Computed values

Compound; Symmetry; Case; Theory; Remark; Result
clinopyroxene NaScGe2O6 (001); -; t_film = 5.3 Å; r2SCAN meta-GGA; -; E_surf 1.3 J m⁻²
FeNiSe4; C2/m; -; rVV10; without LO-TO splitting; maximum zone-center phonon frequency (no LO-TO splitting) 254 cm-1
AuCuF6; P21/c; -; DFT (PBEsol); -; bulk modulus B0 28 GPa
Mg2ZnTe3; Cc; (010) surface, 20.1 Å film; HSEsol; -; conduction band minimum below the vacuum level 3.3 eV
BPSe4 (100); I-4, No. 82; t_film = 11.2 Å; WC; -; ionisation energy 5.1 eV
Rb2CuAuCl2Br4 (100); I4/mmm, No. 139; t_film = 3.7 Å; HISS; -; conduction band minimum below the vacuum level 4.9 eV
ordered V2In0.5Al0.5C; P-6m2, No. 187; Ga-for-In substitution, 1/4 substitution; r2SCAN meta-GGA; -; mean density of states in a window of roughly ±0.4 eV centred on EF 0.591 states/eV per atom
TiPdAu (110); I4mm, No. 107; t_film = 9.4 Å; PET-OMAD-S (machine-learned potential); -; E_surf 1.6 J m⁻²